Simulation summary

Formula  Space group  System  Functional  Remark  Result
CaZrSiGeO7  P1  -  rigid-ion Morse (force field)  -  shear modulus (VRH average) 66.09 GPa; isotropic Young's modulus in the Voigt–Reuss–Hill (VRH) scheme 173.7 GPa; Γ-point frequency of the computational cell's topmost phonon branch 971.0 1/cm; polycrystalline Poisson's ratio ν (Hill average) 0.314; isotropic aggregate VP 7.845 km s⁻¹; isotropic aggregate VS 4.087 km s⁻¹
CrAu5  Cmmm  -  r2SCAN  -  magnetic moment per atom 0.00 μ_B/atom
ordered Ba0.5Ca0.5HfO3  Imm2  -  r2SCAN  -  frequency of the lowest Γ-point optical mode (negative values denote imaginary frequencies) -65.09 1/cm; mean clamped-ion dielectric constant 4.221; n∞ (orientational average) 2.055
Na3AuTe2  R-3c  -  BLYP  -  electron effective mass m* 0.28 m_e
Ta2RuN  P-6m2  -  PBEsol  -  ρ0λ within the basal plane 6.688 10⁻¹⁶ Ω m²; ρ0 × λ (∥ c) 22.51 10⁻¹⁶ Ω m²
ZrNbW2Ge2  P4mm  on the lattice of ZrNbV2Ge2  r2SCAN+SOC  -  mean density of states in a window of roughly ±0.2 eV centred on EF 0.466 states/eV per atom
FrCsBr2Cl2  P-1  -  B3PW91  doubtful: it includes the strain energy of another functional's geometry  energy of mixing ΔE_mix (reference states: FrBrCl and CsBrCl, both in space group C2/m) 0.002 meV per atom
Ba2CrVSO5  I4mm  -  r2SCAN  not the ground state; doubtful  electron effective mass m* 0.97 m_e
Ga3Al3TeSe2S3  P31m  -  HSE06+D3(BJ)  -  volume 23.2 Å^3/atom
Ti4InSnC2  P-6m2  -  PBEsol  -  volume 14.6 Å^3/atom
half-Heusler ErPtBi  -  -  rVV10+U  -  volume 25.8 Å^3/atom
CaHOAt  C2/m  -  PBEsol  -  electron effective mass m* 0.23 m_e
AgSb3O6  P2/m  -  MS-B86bl  -  volume 16.1 Å^3/atom
Pb4Hg2SnTe7  R3m  -  MACE-MPA-0 (machine-learned potential)  -  volume 33.2 Å^3/atom
ordered SiSbTe1.5Se1.5  P1  -  r2SCAN+D3(BJ)  -  hole effective mass (harmonic mean over directions) 0.720 m_e; Γ-point frequency of the computational cell's topmost phonon branch 520.8 1/cm; energy of mixing ΔE_mix (reference states: SiSbTe3 and SiSbSe3, both in space group R-3) 4.756 meV per atom
HfRuRhIn  F-43m  -  PBEsol  -  isotropically averaged Drude plasma energy 2.306 eV; product of resistivity and electron mean free path, averaged over directions 54.97 10⁻¹⁶ Ω m²; polycrystalline Poisson's ratio ν (Hill average) 0.288; isotropic aggregate VP 5.139 km s⁻¹; isotropic aggregate VS 2.803 km s⁻¹; θD from the mean sound velocity 367.4 K